Relaxed structures from a DFT study of Ru(PhEt)(chd) adsorbed on Ru(10-15) precovered with 5.9 NH per nm²

They can include metastable forms and reference structures, such as a clean host or a free molecule. Learned potentials proposed many of the starting structures, and made any amorphous part.

A slab (C14H28N10Ru101), relaxed in rev-vdW-DF2 with the first 50 atoms held:
153
Lattice="14.2115 0 0 -6.4626 11.9131 0 0 0 25" pbc="T T F"
Ru 7.378 0.919 6
Ru 6.086 3.301 6
Ru 4.793 5.684 6
Ru 3.501 8.067 6
Ru 2.208 10.449 6
Ru 0.273 0.148 6.134
Ru -1.02 2.53 6.134
Ru -2.312 4.913 6.134
Ru -3.605 7.296 6.134
Ru -4.897 9.678 6.134
Ru 4.793 1.058 6.803
Ru 3.501 3.441 6.803
Ru 2.208 5.824 6.803
Ru 0.916 8.206 6.803
Ru -0.377 10.589 6.803
Ru 11.899 0.287 6.937
Ru 10.607 2.67 6.937
Ru 9.314 5.053 6.937
Ru 8.022 7.435 6.937
Ru 6.729 9.818 6.937
Ru 2.208 1.198 7.607
Ru 0.916 3.581 7.607
Ru -0.377 5.963 7.607
Ru -1.669 8.346 7.607
Ru -2.962 10.729 7.607
Ru 9.314 0.427 7.741
Ru 8.022 2.81 7.741
Ru 6.729 5.192 7.741
Ru 5.437 7.575 7.741
Ru 4.144 9.957 7.741
Ru -0.377 1.338 8.411
Ru -1.669 3.72 8.411
Ru -2.962 6.103 8.411
Ru -4.254 8.485 8.411
Ru -5.547 10.868 8.411
Ru 6.729 0.567 8.544
Ru 5.437 2.949 8.544
Ru 4.144 5.332 8.544
Ru 2.852 7.714 8.544
Ru 1.559 10.097 8.544
Ru 11.25 1.477 9.214
Ru 9.957 3.86 9.214
Ru 8.665 6.242 9.214
Ru 7.372 8.625 9.214
Ru 6.08 11.008 9.214
Ru 4.144 0.706 9.348
Ru 2.852 3.089 9.348
Ru 1.559 5.471 9.348
Ru 0.267 7.854 9.348
Ru -1.026 10.237 9.348
Ru 8.668 1.608 10.018
Ru 6.077 6.387 10.02
Ru 4.817 8.772 10.037
Ru 3.496 11.159 10.011
Ru 1.558 0.854 10.141
Ru 7.408 4.02 10.063
Ru -1.009 5.604 10.133
Ru -2.311 7.996 10.106
Ru -3.606 10.368 10.125
Ru 0.255 3.223 10.167
Ru 4.784 4.144 10.748
Ru 6.08 1.753 10.768
Ru 3.498 6.501 10.778
Ru 2.183 8.894 10.792
Ru 0.876 11.284 10.796
Ru 13.196 0.983 10.932
Ru 11.891 3.363 10.922
Ru 10.6 5.755 10.925
Ru 9.341 8.151 10.941
Ru 8.004 10.499 10.927
Ru 3.475 1.888 11.615
Ru 2.214 4.215 11.582
Ru -0.414 9.028 11.587
Ru -1.682 11.443 11.587
Ru 0.879 6.672 11.659
Ru 9.282 3.546 11.838
Ru 8.069 5.868 11.834
Ru 6.711 8.287 11.836
Ru 5.454 10.617 11.849
Ru 10.639 1.138 11.867
Ru -1.715 6.864 12.294
Ru 1.022 2.061 12.398
Ru -2.916 9.19 12.35
Ru -4.254 11.548 12.37
Ru 6.595 3.585 12.473
Ru -0.283 4.495 12.498
Ru 4.008 8.318 12.54
Ru 2.764 10.759 12.496
Ru 7.818 1.161 12.606
Ru 5.265 5.903 12.584
Ru 11.302 4.599 13.147
N 9.451 2.089 13.199
Ru 12.685 2.274 13.208
N 6.897 6.789 13.168
Ru 10.095 7.019 13.176
Ru 8.733 9.398 13.188
N 4.382 11.589 13.243
Ru 7.448 11.725 13.171
Ru 5.422 1.355 13.314
Ru 4.098 3.772 13.324
Ru 2.835 6.19 13.267
Ru 0.217 10.92 13.337
N 9.307 5.045 13.418
Ru 1.649 8.622 13.379
N 6.686 9.803 13.398
N 0.824 5.813 13.564
N 0.095 1.495 14.111
H 7.196 6.961 14.134
Ru -2.534 11.248 14.114
H 9.765 2.265 14.163
N -1.323 4.012 14.178
H 4.707 11.758 14.206
H 8.803 4.745 14.267
H 0.31 6.299 14.314
H 6.164 9.556 14.252
N 3.224 7.855 14.39
N 0.856 9.76 14.75
H 2.545 1.78 14.794
H 0.508 1.704 15.027
H -0.904 4.216 15.096
C 5.515 2.9 15.236
H 6.512 3.356 15.184
C 8.985 8.325 15.225
H -1.655 6.33 15.321
C -4.034 7.504 15.331
H -0.663 7.826 15.326
H 3.557 8.032 15.344
C -5.134 9.756 15.342
C 4.38 3.773 15.446
C -2.765 8.146 15.431
C 5.463 1.489 15.492
H 8.034 7.86 15.51
C -2.679 9.566 15.619
H 1.319 10.048 15.624
H 4.64 4.802 15.725
H 8.185 10.282 15.698
C -3.861 10.374 15.692
C 4.197 0.807 15.784
H 6.389 1.005 15.815
C 2.964 1.719 15.814
H 10.095 6.494 15.752
C -1.546 7.332 15.767
H -1.76 9.899 16.119
H 2.341 3.77 16.172
C 3.256 3.158 16.261
H 2.186 1.273 16.457
H -3.929 11.155 16.45
H 4.288 0.159 16.672
H 3.552 3.167 17.33
C -1.341 7.2 17.287
H -0.446 6.596 17.501
H -2.205 6.712 17.763
H -1.207 8.184 17.758

A slab (C14H28N10Ru101), relaxed in rev-vdW-DF2 with the first 50 atoms held:
153
Lattice="14.2115 0 0 -6.4626 11.9131 0 0 0 25" pbc="T T F"
Ru 7.378 0.919 6
Ru 6.086 3.301 6
Ru 4.793 5.684 6
Ru 3.501 8.067 6
Ru 2.208 10.449 6
Ru 0.273 0.148 6.134
Ru -1.02 2.53 6.134
Ru -2.312 4.913 6.134
Ru -3.605 7.296 6.134
Ru -4.897 9.678 6.134
Ru 4.793 1.058 6.803
Ru 3.501 3.441 6.803
Ru 2.208 5.824 6.803
Ru 0.916 8.206 6.803
Ru -0.377 10.589 6.803
Ru 11.899 0.287 6.937
Ru 10.607 2.67 6.937
Ru 9.314 5.053 6.937
Ru 8.022 7.435 6.937
Ru 6.729 9.818 6.937
Ru 2.208 1.198 7.607
Ru 0.916 3.581 7.607
Ru -0.377 5.963 7.607
Ru -1.669 8.346 7.607
Ru -2.962 10.729 7.607
Ru 9.314 0.427 7.741
Ru 8.022 2.81 7.741
Ru 6.729 5.192 7.741
Ru 5.437 7.575 7.741
Ru 4.144 9.957 7.741
Ru -0.377 1.338 8.411
Ru -1.669 3.72 8.411
Ru -2.962 6.103 8.411
Ru -4.254 8.485 8.411
Ru -5.547 10.868 8.411
Ru 6.729 0.567 8.544
Ru 5.437 2.949 8.544
Ru 4.144 5.332 8.544
Ru 2.852 7.714 8.544
Ru 1.559 10.097 8.544
Ru 11.25 1.477 9.214
Ru 9.957 3.86 9.214
Ru 8.665 6.242 9.214
Ru 7.372 8.625 9.214
Ru 6.08 11.008 9.214
Ru 4.144 0.706 9.348
Ru 2.852 3.089 9.348
Ru 1.559 5.471 9.348
Ru 0.267 7.854 9.348
Ru -1.026 10.237 9.348
Ru 8.66 1.612 10.013
Ru 6.073 6.39 10.019
Ru 4.818 8.769 10.035
Ru 3.508 11.166 10.023
Ru 1.566 0.851 10.139
Ru 7.406 4.014 10.06
Ru -1.013 5.598 10.132
Ru -2.309 7.995 10.107
Ru -3.611 10.363 10.126
Ru 0.26 3.223 10.16
Ru 4.782 4.146 10.749
Ru 6.078 1.746 10.771
Ru 3.497 6.51 10.78
Ru 2.19 8.896 10.794
Ru 0.887 11.295 10.791
Ru 13.188 0.986 10.904
Ru 11.897 3.373 10.931
Ru 10.597 5.748 10.929
Ru 9.338 8.147 10.943
Ru 8.016 10.505 10.936
Ru 3.47 1.887 11.621
Ru 2.215 4.207 11.584
Ru -0.412 9.024 11.593
Ru -1.689 11.44 11.582
Ru 0.882 6.664 11.656
Ru 10.64 1.117 11.836
Ru 9.282 3.541 11.833
Ru 8.066 5.867 11.832
Ru 6.707 8.297 11.842
Ru 5.406 10.634 11.852
Ru -1.713 6.859 12.297
Ru 1.018 2.042 12.399
Ru -2.913 9.188 12.351
Ru -4.242 11.545 12.369
Ru 6.591 3.584 12.472
Ru -0.282 4.48 12.458
Ru 4.005 8.356 12.547
Ru 2.768 10.756 12.46
Ru 7.812 1.143 12.607
Ru 5.264 5.906 12.583
N 9.449 2.05 13.173
Ru 12.668 2.184 13.237
Ru 11.294 4.601 13.165
N 6.895 6.792 13.164
Ru 10.094 7.007 13.172
Ru 8.75 9.397 13.192
Ru 7.368 11.723 13.16
Ru 5.42 1.351 13.316
Ru 4.1 3.775 13.326
Ru 2.837 6.194 13.265
Ru 0.211 10.898 13.324
N 11.697 0.245 13.366
N 9.296 5.036 13.421
Ru 1.647 8.627 13.383
N 6.714 9.748 13.397
N 0.827 5.789 13.553
N 0.152 1.485 14.129
H 9.791 2.225 14.128
N -1.319 3.957 14.125
H 7.192 6.964 14.13
Ru -2.505 11.232 14.119
H 4.755 11.904 14.241
H 8.792 4.737 14.269
H 0.314 6.269 14.308
H 6.178 9.526 14.25
N 3.223 7.848 14.389
H 2.561 1.782 14.797
N 0.975 9.843 14.752
H -0.867 4.136 15.031
H 0.53 1.674 15.063
C 5.531 2.899 15.237
H 6.528 3.353 15.179
C 9.052 8.281 15.218
H -1.565 6.36 15.329
C -3.949 7.489 15.331
H 3.545 8.025 15.346
C -5.101 9.715 15.341
C 4.397 3.774 15.447
H -0.59 7.865 15.353
C 5.477 1.489 15.493
H 8.112 7.794 15.505
C -2.698 8.157 15.472
H 1.482 10.142 15.597
H 4.66 4.802 15.726
H 10.198 6.471 15.737
C -2.644 9.572 15.66
H 8.207 10.217 15.702
C -3.842 10.362 15.695
C 4.212 0.808 15.785
H 6.404 1.001 15.808
C 2.98 1.72 15.817
C -1.467 7.357 15.791
H 2.359 3.771 16.178
H -1.735 9.934 16.156
C 3.274 3.159 16.264
H -3.935 11.156 16.436
H 2.203 1.276 16.461
H 4.302 0.159 16.673
H 3.572 3.168 17.333
C -1.252 7.203 17.307
H -0.348 6.608 17.508
H -2.108 6.696 17.78
H -1.128 8.181 17.793

A slab (C14H28N10Ru101), relaxed in rev-vdW-DF2 with the first 50 atoms held:
153
Lattice="14.2115 0 0 -6.4626 11.9131 0 0 0 25" pbc="T T F"
Ru 7.378 0.919 6
Ru 6.086 3.301 6
Ru 4.793 5.684 6
Ru 3.501 8.067 6
Ru 2.208 10.449 6
Ru 0.273 0.148 6.134
Ru -1.02 2.53 6.134
Ru -2.312 4.913 6.134
Ru -3.605 7.296 6.134
Ru -4.897 9.678 6.134
Ru 4.793 1.058 6.803
Ru 3.501 3.441 6.803
Ru 2.208 5.824 6.803
Ru 0.916 8.206 6.803
Ru -0.377 10.589 6.803
Ru 11.899 0.287 6.937
Ru 10.607 2.67 6.937
Ru 9.314 5.053 6.937
Ru 8.022 7.435 6.937
Ru 6.729 9.818 6.937
Ru 2.208 1.198 7.607
Ru 0.916 3.581 7.607
Ru -0.377 5.963 7.607
Ru -1.669 8.346 7.607
Ru -2.962 10.729 7.607
Ru 9.314 0.427 7.741
Ru 8.022 2.81 7.741
Ru 6.729 5.192 7.741
Ru 5.437 7.575 7.741
Ru 4.144 9.957 7.741
Ru -0.377 1.338 8.411
Ru -1.669 3.72 8.411
Ru -2.962 6.103 8.411
Ru -4.254 8.485 8.411
Ru -5.547 10.868 8.411
Ru 6.729 0.567 8.544
Ru 5.437 2.949 8.544
Ru 4.144 5.332 8.544
Ru 2.852 7.714 8.544
Ru 1.559 10.097 8.544
Ru 11.25 1.477 9.214
Ru 9.957 3.86 9.214
Ru 8.665 6.242 9.214
Ru 7.372 8.625 9.214
Ru 6.08 11.008 9.214
Ru 4.144 0.706 9.348
Ru 2.852 3.089 9.348
Ru 1.559 5.471 9.348
Ru 0.267 7.854 9.348
Ru -1.026 10.237 9.348
Ru 8.66 1.612 10.013
Ru 6.073 6.39 10.019
Ru 4.818 8.769 10.035
Ru 3.508 11.166 10.023
Ru 1.566 0.851 10.139
Ru 7.406 4.014 10.06
Ru -1.013 5.598 10.132
Ru -2.308 7.995 10.107
Ru -3.611 10.363 10.126
Ru 0.26 3.223 10.16
Ru 4.783 4.146 10.749
Ru 6.078 1.746 10.771
Ru 3.497 6.511 10.78
Ru 2.19 8.896 10.794
Ru 0.887 11.295 10.791
Ru 13.188 0.986 10.904
Ru 11.897 3.373 10.931
Ru 10.597 5.748 10.929
Ru 9.338 8.147 10.944
Ru 8.016 10.505 10.936
Ru 3.47 1.887 11.62
Ru 2.215 4.207 11.584
Ru -0.412 9.024 11.593
Ru -1.689 11.44 11.582
Ru 0.882 6.664 11.656
Ru 10.64 1.117 11.836
Ru 9.283 3.542 11.834
Ru 8.066 5.867 11.832
Ru 6.708 8.297 11.842
Ru 5.406 10.635 11.852
Ru -1.713 6.86 12.297
Ru 1.017 2.042 12.399
Ru -2.912 9.187 12.35
Ru -4.242 11.545 12.369
Ru 6.591 3.584 12.472
Ru -0.282 4.48 12.458
Ru 4.006 8.355 12.546
Ru 2.768 10.756 12.46
Ru 7.813 1.144 12.607
Ru 5.264 5.906 12.583
N 9.449 2.05 13.173
Ru 12.668 2.185 13.237
Ru 11.294 4.601 13.164
N 6.894 6.793 13.164
Ru 10.094 7.006 13.172
Ru 8.75 9.397 13.192
Ru 7.368 11.723 13.161
Ru 5.42 1.352 13.317
Ru 4.101 3.776 13.326
Ru 2.837 6.194 13.265
Ru 0.212 10.9 13.324
N 11.697 0.245 13.366
N 9.297 5.036 13.421
Ru 1.648 8.627 13.383
N 6.715 9.748 13.397
N 0.828 5.788 13.553
N 0.152 1.485 14.129
H 9.791 2.225 14.128
N -1.319 3.957 14.125
H 7.191 6.965 14.13
Ru -2.506 11.234 14.119
H 4.755 11.904 14.241
H 8.793 4.736 14.27
H 0.315 6.268 14.308
H 6.179 9.526 14.251
N 3.224 7.848 14.389
H 2.561 1.787 14.797
N 0.98 9.847 14.752
H -0.867 4.137 15.032
H 0.53 1.676 15.063
C 5.533 2.897 15.237
H 6.532 3.349 15.18
C 9.061 8.273 15.217
H -1.554 6.369 15.338
C -3.935 7.488 15.331
H -0.582 7.877 15.333
H 3.546 8.025 15.346
C -5.1 9.708 15.34
C 4.401 3.775 15.446
C 5.476 1.488 15.495
H 8.125 7.78 15.504
C -2.688 8.164 15.476
H 1.491 10.148 15.593
H 4.666 4.802 15.724
H 10.217 6.469 15.733
C -2.644 9.578 15.665
H 8.204 10.203 15.703
C -3.846 10.362 15.695
C 4.21 0.809 15.786
H 6.403 0.998 15.809
C 2.98 1.724 15.817
C -1.452 7.37 15.789
H 2.363 3.776 16.179
H -1.737 9.946 16.163
C 3.277 3.163 16.264
H -3.943 11.159 16.432
H 2.201 1.281 16.46
H 4.297 0.16 16.674
H 3.576 3.17 17.332
C -1.214 7.234 17.303
H -0.304 6.646 17.496
H -2.06 6.729 17.794
H -1.086 8.219 17.776

A slab (C14H28N10Ru101), relaxed in rev-vdW-DF2 with the first 50 atoms held:
153
Lattice="14.2115 0 0 -6.4626 11.9131 0 0 0 25" pbc="T T F"
Ru 7.378 0.919 6
Ru 6.086 3.301 6
Ru 4.793 5.684 6
Ru 3.501 8.067 6
Ru 2.208 10.449 6
Ru 0.273 0.148 6.134
Ru -1.02 2.53 6.134
Ru -2.312 4.913 6.134
Ru -3.605 7.296 6.134
Ru -4.897 9.678 6.134
Ru 4.793 1.058 6.803
Ru 3.501 3.441 6.803
Ru 2.208 5.824 6.803
Ru 0.916 8.206 6.803
Ru -0.377 10.589 6.803
Ru 11.899 0.287 6.937
Ru 10.607 2.67 6.937
Ru 9.314 5.053 6.937
Ru 8.022 7.435 6.937
Ru 6.729 9.818 6.937
Ru 2.208 1.198 7.607
Ru 0.916 3.581 7.607
Ru -0.377 5.963 7.607
Ru -1.669 8.346 7.607
Ru -2.962 10.729 7.607
Ru 9.314 0.427 7.741
Ru 8.022 2.81 7.741
Ru 6.729 5.192 7.741
Ru 5.437 7.575 7.741
Ru 4.144 9.957 7.741
Ru -0.377 1.338 8.411
Ru -1.669 3.72 8.411
Ru -2.962 6.103 8.411
Ru -4.254 8.485 8.411
Ru -5.547 10.868 8.411
Ru 6.729 0.567 8.544
Ru 5.437 2.949 8.544
Ru 4.144 5.332 8.544
Ru 2.852 7.714 8.544
Ru 1.559 10.097 8.544
Ru 11.25 1.477 9.214
Ru 9.957 3.86 9.214
Ru 8.665 6.242 9.214
Ru 7.372 8.625 9.214
Ru 6.08 11.008 9.214
Ru 4.144 0.706 9.348
Ru 2.852 3.089 9.348
Ru 1.559 5.471 9.348
Ru 0.267 7.854 9.348
Ru -1.026 10.237 9.348
Ru 8.655 1.61 10.007
Ru 7.38 3.987 10.018
Ru 6.086 6.396 10.036
Ru 4.774 8.759 10.018
Ru 3.506 11.153 10.018
Ru 1.589 0.846 10.12
Ru 0.271 3.254 10.142
Ru -1.035 5.604 10.141
Ru -2.317 7.986 10.104
Ru -3.596 10.384 10.118
Ru 6.089 1.771 10.797
Ru 4.797 4.142 10.781
Ru 3.493 6.52 10.791
Ru 2.2 8.89 10.778
Ru 0.906 11.29 10.77
Ru 13.176 0.983 10.925
Ru 10.57 5.721 10.939
Ru 8.03 10.508 10.944
Ru 11.877 3.384 10.958
Ru 9.289 8.133 10.958
Ru 3.463 1.887 11.618
Ru 0.88 6.654 11.562
Ru -1.726 11.424 11.624
Ru 2.178 4.253 11.672
Ru 7.968 5.893 11.731
Ru -0.434 9.019 11.652
Ru 10.651 1.093 11.849
Ru 9.303 3.495 11.777
Ru 6.789 8.246 11.764
Ru 5.476 10.711 11.847
Ru -2.976 9.19 12.295
Ru 0.944 2.018 12.352
Ru -0.313 4.509 12.439
Ru -1.685 6.843 12.358
Ru -4.158 11.594 12.364
Ru 5.401 5.993 12.548
Ru 2.749 10.715 12.515
Ru 7.905 1.141 12.557
Ru 6.67 3.667 12.653
Ru 4.113 8.399 12.719
N 9.521 2.067 13.181
Ru 11.211 4.636 13.175
Ru 9.95 6.936 13.159
N 5.844 9.267 13.191
Ru 8.799 9.324 13.239
Ru 0.238 10.964 13.207
Ru 5.408 1.341 13.343
Ru 12.659 2.191 13.279
Ru 4.161 3.771 13.333
Ru 2.841 6.139 13.303
Ru 1.488 8.55 13.303
Ru 7.459 11.831 13.282
N 11.805 0.241 13.372
N 1.401 4.762 13.529
N -0.49 8.078 13.523
Ru 8.644 4.904 13.935
H 9.845 2.285 14.136
N -1.384 4.017 14.101
N 4.494 6.934 14.068
N 3.073 9.504 14.087
N -5.062 11.092 14.068
N 0.155 1.652 14.207
H 6.139 9.444 14.16
H 4.853 11.88 14.233
H 1.491 4.119 14.332
H -0.951 8.547 14.319
H 7.057 7.24 14.719
C 6.597 3.47 14.836
H -0.965 4.223 15.017
H 4.775 7.15 15.032
H -4.736 11.331 15.015
C 6.75 2.014 15.052
H 3.357 9.614 15.067
H 7.772 1.636 15.166
H 0.489 1.804 15.168
C 5.27 4.018 15.207
C -4.265 8.068 15.23
H -2.09 10.628 15.174
H 7.449 4.053 15.319
C 8.61 8.637 15.311
H -3.416 8.751 15.315
C 4.372 1.706 15.377
C 4.175 3.14 15.439
C 10.212 6.677 15.395
C 5.692 1.156 15.486
H -2.957 6.385 15.55
H 0.386 11.26 15.538
H 3.513 1.064 15.578
H 5.223 5.045 15.569
C 7.488 7.657 15.647
C 9.153 5.757 15.826
H 3.264 3.523 15.915
H 8.564 9.566 15.898
C -0.463 11.725 16.104
H 6.68 8.196 16.176
C -1.634 10.748 16.172
H 9.545 4.918 16.427
C 7.987 6.482 16.502
H -1.293 9.763 16.525
H 7.154 5.792 16.716
H -2.413 11.095 16.869
H -0.058 11.889 17.122
H 8.335 6.867 17.483

A slab (C14H28N10Ru101), relaxed in rev-vdW-DF2 with the first 50 atoms held:
153
Lattice="14.2115 0 0 -6.4626 11.9131 0 0 0 25" pbc="T T F"
Ru 7.378 0.919 6
Ru 6.086 3.301 6
Ru 4.793 5.684 6
Ru 3.501 8.067 6
Ru 2.208 10.449 6
Ru 0.273 0.148 6.134
Ru -1.02 2.53 6.134
Ru -2.312 4.913 6.134
Ru -3.605 7.296 6.134
Ru -4.897 9.678 6.134
Ru 4.793 1.058 6.803
Ru 3.501 3.441 6.803
Ru 2.208 5.824 6.803
Ru 0.916 8.206 6.803
Ru -0.377 10.589 6.803
Ru 11.899 0.287 6.937
Ru 10.607 2.67 6.937
Ru 9.314 5.053 6.937
Ru 8.022 7.435 6.937
Ru 6.729 9.818 6.937
Ru 2.208 1.198 7.607
Ru 0.916 3.581 7.607
Ru -0.377 5.963 7.607
Ru -1.669 8.346 7.607
Ru -2.962 10.729 7.607
Ru 9.314 0.427 7.741
Ru 8.022 2.81 7.741
Ru 6.729 5.192 7.741
Ru 5.437 7.575 7.741
Ru 4.144 9.957 7.741
Ru -0.377 1.338 8.411
Ru -1.669 3.72 8.411
Ru -2.962 6.103 8.411
Ru -4.254 8.485 8.411
Ru -5.547 10.868 8.411
Ru 6.729 0.567 8.544
Ru 5.437 2.949 8.544
Ru 4.144 5.332 8.544
Ru 2.852 7.714 8.544
Ru 1.559 10.097 8.544
Ru 11.25 1.477 9.214
Ru 9.957 3.86 9.214
Ru 8.665 6.242 9.214
Ru 7.372 8.625 9.214
Ru 6.08 11.008 9.214
Ru 4.144 0.706 9.348
Ru 2.852 3.089 9.348
Ru 1.559 5.471 9.348
Ru 0.267 7.854 9.348
Ru -1.026 10.237 9.348
Ru 8.658 1.6 10.014
Ru 7.378 3.99 10.011
Ru 6.092 6.399 10.042
Ru 4.778 8.775 9.976
Ru 3.508 11.137 9.994
Ru 1.587 0.843 10.12
Ru 0.256 3.244 10.136
Ru -1.046 5.602 10.138
Ru -2.316 7.986 10.106
Ru -3.596 10.379 10.114
Ru 6.071 1.769 10.785
Ru 4.79 4.135 10.771
Ru 3.488 6.517 10.8
Ru 2.222 8.9 10.805
Ru 0.904 11.277 10.769
Ru 13.17 0.978 10.943
Ru 11.876 3.376 10.949
Ru 10.583 5.732 10.936
Ru 8.01 10.504 10.95
Ru 9.286 8.137 10.956
Ru 0.891 6.627 11.53
Ru 3.472 1.882 11.617
Ru 2.163 4.241 11.643
Ru -0.438 9.027 11.637
Ru -1.736 11.433 11.621
Ru 7.977 5.9 11.729
Ru 9.304 3.505 11.771
Ru 6.763 8.236 11.769
Ru 10.632 1.115 11.867
Ru 5.469 10.661 11.876
Ru 0.927 2.008 12.341
Ru -2.977 9.187 12.295
Ru -1.666 6.863 12.362
Ru -4.195 11.569 12.374
Ru 7.884 1.205 12.54
Ru -0.304 4.518 12.471
Ru 5.381 5.961 12.485
Ru 6.676 3.667 12.648
Ru 4.073 8.325 12.625
Ru 2.724 10.738 12.68
N 9.502 2.119 13.2
Ru 12.669 2.243 13.232
Ru 11.232 4.631 13.159
Ru 9.957 6.94 13.153
N 5.761 9.167 13.221
Ru 8.778 9.321 13.241
Ru 0.263 10.962 13.223
Ru 7.487 11.792 13.237
Ru 4.149 3.816 13.312
Ru 2.848 6.168 13.296
N 4.393 11.613 13.267
Ru 5.405 1.358 13.362
Ru 1.555 8.552 13.379
N 1.448 4.712 13.547
N -0.495 8.125 13.553
Ru 8.664 4.907 13.935
N -1.381 4.043 14.141
N -5.061 11.07 14.109
N 0.092 1.606 14.17
H 9.812 2.323 14.162
H 6.05 9.324 14.194
H 4.699 11.787 14.234
H 1.543 4.003 14.293
H -1.004 8.65 14.287
N 3.152 7.806 14.373
N 1.729 10.317 14.42
H 7.01 7.143 14.694
C 6.617 3.544 14.808
H 0.451 1.79 15.117
C 6.646 2.088 15.097
C 5.349 4.233 15.149
H -0.987 4.274 15.063
H -4.729 11.268 15.064
C -4.357 8.126 15.223
H -2.14 10.76 15.152
H 7.628 1.64 15.279
H 7.517 4.065 15.292
H 3.467 8.045 15.321
C 8.492 8.622 15.299
H -3.543 8.846 15.333
C 4.24 2.04 15.356
H 5.391 5.29 15.418
C 10.189 6.744 15.376
H 2.091 10.448 15.373
C 5.498 1.354 15.528
H 3.317 1.486 15.542
C 4.184 3.482 15.453
H -2.968 6.507 15.544
C 7.414 7.59 15.624
C 9.173 5.779 15.822
H 3.319 3.959 15.925
H 8.387 9.553 15.874
H 6.571 8.084 16.139
H 0.113 11.526 16.101
C -1.982 11.007 16.217
C 5.621 0.1 16.362
H 9.605 4.964 16.427
C 7.98 6.457 16.497
H -2.929 11.399 16.622
H 7.188 5.731 16.741
H -1.753 10.081 16.766
H 5.701 0.409 17.423
H 8.319 6.886 17.464

A slab (C14H28N10Ru101), relaxed in rev-vdW-DF2 with the first 50 atoms held:
153
Lattice="14.2115 0 0 -6.4626 11.9131 0 0 0 25" pbc="T T F"
Ru 7.378 0.919 6
Ru 6.086 3.301 6
Ru 4.793 5.684 6
Ru 3.501 8.067 6
Ru 2.208 10.449 6
Ru 0.273 0.148 6.134
Ru -1.02 2.53 6.134
Ru -2.312 4.913 6.134
Ru -3.605 7.296 6.134
Ru -4.897 9.678 6.134
Ru 4.793 1.058 6.803
Ru 3.501 3.441 6.803
Ru 2.208 5.824 6.803
Ru 0.916 8.206 6.803
Ru -0.377 10.589 6.803
Ru 11.899 0.287 6.937
Ru 10.607 2.67 6.937
Ru 9.314 5.053 6.937
Ru 8.022 7.435 6.937
Ru 6.729 9.818 6.937
Ru 2.208 1.198 7.607
Ru 0.916 3.581 7.607
Ru -0.377 5.963 7.607
Ru -1.669 8.346 7.607
Ru -2.962 10.729 7.607
Ru 9.314 0.427 7.741
Ru 8.022 2.81 7.741
Ru 6.729 5.192 7.741
Ru 5.437 7.575 7.741
Ru 4.144 9.957 7.741
Ru -0.377 1.338 8.411
Ru -1.669 3.72 8.411
Ru -2.962 6.103 8.411
Ru -4.254 8.485 8.411
Ru -5.547 10.868 8.411
Ru 6.729 0.567 8.544
Ru 5.437 2.949 8.544
Ru 4.144 5.332 8.544
Ru 2.852 7.714 8.544
Ru 1.559 10.097 8.544
Ru 11.25 1.477 9.214
Ru 9.957 3.86 9.214
Ru 8.665 6.242 9.214
Ru 7.372 8.625 9.214
Ru 6.08 11.008 9.214
Ru 4.144 0.706 9.348
Ru 2.852 3.089 9.348
Ru 1.559 5.471 9.348
Ru 0.267 7.854 9.348
Ru -1.026 10.237 9.348
Ru 8.658 1.603 10.012
Ru 7.373 3.989 10.005
Ru 6.085 6.4 10.039
Ru 4.785 8.774 9.974
Ru 3.512 11.143 9.986
Ru 1.587 0.843 10.12
Ru 0.256 3.248 10.14
Ru -1.036 5.606 10.139
Ru -2.326 7.987 10.083
Ru -3.607 10.386 10.112
Ru 6.067 1.769 10.786
Ru 4.786 4.135 10.769
Ru 3.478 6.515 10.801
Ru 2.225 8.909 10.805
Ru 0.896 11.278 10.768
Ru 13.174 0.981 10.942
Ru 11.879 3.377 10.945
Ru 10.573 5.725 10.928
Ru 9.281 8.143 10.95
Ru 8.017 10.503 10.955
Ru 3.471 1.88 11.618
Ru 2.158 4.249 11.647
Ru 0.891 6.649 11.563
Ru -1.727 11.446 11.622
Ru 7.955 5.891 11.726
Ru -0.412 9.025 11.676
Ru 9.299 3.509 11.766
Ru 6.764 8.236 11.767
Ru 10.64 1.13 11.864
Ru 5.476 10.668 11.874
Ru 0.933 2.01 12.343
Ru -1.744 6.818 12.344
Ru -2.961 9.156 12.304
Ru -4.188 11.564 12.378
Ru 7.897 1.218 12.53
Ru -0.316 4.533 12.488
Ru 5.383 5.961 12.479
Ru 6.669 3.664 12.646
Ru 4.101 8.32 12.629
Ru 2.752 10.781 12.648
Ru 9.894 6.91 13.149
N 9.508 2.132 13.202
Ru 12.675 2.252 13.234
Ru 11.229 4.623 13.157
N 5.781 9.179 13.217
Ru 0.298 10.96 13.225
Ru 7.494 11.794 13.238
Ru 4.145 3.815 13.309
Ru 2.822 6.179 13.303
Ru 8.784 9.322 13.25
N 4.42 11.637 13.264
Ru 5.413 1.358 13.365
N -1.405 8.498 13.404
Ru 1.673 8.6 13.355
N 1.448 4.702 13.552
Ru 8.635 4.89 13.938
N -5.055 11.072 14.113
N 0.095 1.607 14.171
H 9.822 2.341 14.163
N -1.388 4.045 14.158
H 6.08 9.32 14.189
H 4.714 11.807 14.235
H 1.546 3.992 14.295
N 3.213 7.79 14.393
H -1.094 8.636 14.373
N 1.792 10.332 14.402
H 6.955 7.134 14.695
C 6.61 3.533 14.811
H 0.455 1.789 15.118
C 6.658 2.076 15.098
H -0.998 4.269 15.083
H -2.105 10.736 15.127
H -4.718 11.274 15.066
C 5.333 4.205 15.152
C 9.784 8.156 15.232
H 7.646 1.639 15.272
H 7.5 4.063 15.304
H 3.548 8.012 15.337
C 8.418 8.63 15.306
H -3.623 8.887 15.331
H 2.178 10.476 15.343
C 4.256 1.991 15.357
C 4.176 3.433 15.444
H 5.362 5.258 15.435
C 10.141 6.778 15.365
C 5.521 1.326 15.532
H 3.34 1.424 15.54
H -3.012 6.559 15.536
C 7.355 7.583 15.626
C 9.14 5.794 15.81
H 3.304 3.897 15.916
H 8.295 9.567 15.866
H 6.505 8.062 16.146
H 0.156 11.501 16.079
C -1.935 10.964 16.194
C 5.661 0.063 16.349
H 9.588 4.99 16.421
C 7.942 6.455 16.494
H -2.88 11.341 16.618
H 7.16 5.72 16.743
H -1.695 10.03 16.725
H 5.743 0.359 17.414
H 8.28 6.89 17.457
